Simulation summary

Crystal, Space group, Functional, Result
orthorhombic CuCoPdO₄, Imma, r²SCAN+U, average volume of copper atoms by Bader partitioning 12.3 Å3; average volume of cobalt atoms by Bader partitioning 7.3 Å3; average volume of palladium atoms by Bader partitioning 11.2 Å3; average volume of oxygen atoms by Bader partitioning 10.3 Å3
SrZnSn3, I4mm, r2SCAN, average volume of strontium atoms by Bader partitioning 22.0 Å3; average volume of zinc atoms by Bader partitioning 19.8 Å3; average volume of tin atoms by Bader partitioning 32.3 Å3
hexagonal TaFe₆P₄, P6̄m2, r2SCAN, average volume of tantalum atoms by Bader partitioning 13.4 Å3; average volume of iron atoms by Bader partitioning 9.8 Å3; average volume of phosphorus atoms by Bader partitioning 14.0 Å3
Sc6Ag5Al, Cmmm, r2SCAN, average volume of scandium atoms by Bader partitioning 12.2 Å3; average volume of silver atoms by Bader partitioning 27.8 Å3; average volume of aluminum atoms by Bader partitioning 26.5 Å3
rhombohedral Cs₂MgCdBr₆, R3̄m, r²SCAN+rVV10, average volume of cesium atoms by Bader partitioning 38.5 Å3; average volume of magnesium atoms by Bader partitioning 5.9 Å3; average volume of cadmium atoms by Bader partitioning 16.4 Å3; average volume of bromine atoms by Bader partitioning 37.5 Å3
hexagonal Fr₄K₂BiSb, P6̄m2, r²SCAN+rVV10, average volume of francium atoms by Bader partitioning 51.0 Å3; average volume of potassium atoms by Bader partitioning 27.4 Å3; average volume of bismuth atoms by Bader partitioning 75.5 Å3; average volume of antimony atoms by Bader partitioning 73.4 Å3
cubic Hf₄BN₃, Pm3̄m, r2SCAN, average volume of hafnium atoms by Bader partitioning 11.4 Å3; average volume of boron atoms by Bader partitioning 14.0 Å3; average volume of nitrogen atoms by Bader partitioning 12.4 Å3
monoclinic Hf₃Co₄As₄, Pm, r2SCAN, average volume of hafnium atoms by Bader partitioning 13.4 Å3; average volume of cobalt atoms by Bader partitioning 13.0 Å3; average volume of arsenic atoms by Bader partitioning 19.9 Å3